DFT results

With PET-OMat-S (machine-learned potential), we obtain for HfZr7S4 (Cm) a formation energy per atom of -1.07 eV atom⁻¹.

Calculations on tetragonal Sr2Pt4Zn3Al intermetallic (P-4m2, tetragonal) with revTPSS yield a formation energy per atom of -0.65 eV atom⁻¹.

With HSE, we obtain for tetragonal La4AgIn intermetallic (P4/mmm, tetragonal) (remark: doubtful: it includes the strain energy of another functional's geometry) a formation energy per atom of -0.26 eV atom⁻¹.

With PET-OMAD-S (machine-learned potential), we obtain for Ag5Te2S (C2/c) a formation energy per atom of 0.04 eV atom⁻¹.

With HSE, we obtain for Ta4MoCr (P4/mmm) (remark: doubtful: it includes the strain energy of another functional's geometry) a formation energy per atom of 0.05 eV atom⁻¹.

Calculations on W4Te5S3 (Cm) with DFT-LDA (remark: doubtful: it includes the strain energy of another functional's geometry) yield a formation energy per atom of -0.40 eV atom⁻¹.

With r2SCAN+D3(BJ)-ATM, we obtain for Pd8SnAs2 (P-1) a formation energy per atom of -0.44 eV atom⁻¹.

With r²SCAN, we obtain for hexagonal La6PtMg2 intermetallic (P-62m, hexagonal) (remark: doubtful: it includes the strain energy of another functional's geometry) a formation energy per atom of -0.32 eV atom⁻¹.

With r²SCAN, we obtain for monoclinic Sn3TeSe3 (P2_1/m, monoclinic) a formation energy per atom of -0.32 eV atom⁻¹.

With GGA-PBEsol, we obtain for orthorhombic Sc6AlGaO2 (scandium aluminum gallium oxide) (Fmmm, orthorhombic) a formation energy per atom of -1.48 eV atom⁻¹.

With WC, we obtain for orthorhombic AuRhGeS4 (Imma, orthorhombic) (remark: doubtful: it includes the strain energy of another functional's geometry) a formation energy per atom of -0.42 eV atom⁻¹.

Calculations on orthorhombic CaCuAl intermetallic (Pnma, orthorhombic) with GAM (remark: doubtful: it includes the strain energy of another functional's geometry) yield a formation energy per atom of 0.10 eV atom⁻¹.

With r2SCAN+SOC, we obtain for Ba2SrCa (F-43m) a formation energy per atom of 0.01 eV atom⁻¹.

Calculations on rhombohedral Cd3ZnSTe3 (R3m, rhombohedral) with r²SCAN yield a formation energy per atom of -0.59 eV atom⁻¹.

Calculations on In2NbVO8 (I-4) with GGA-PBEsol yield a formation energy per atom of -2.18 eV atom⁻¹.

Calculations on monoclinic Y4CoIrPd intermetallic (P2/m, monoclinic) with GGA-PBEsol yield a formation energy per atom of -0.53 eV atom⁻¹.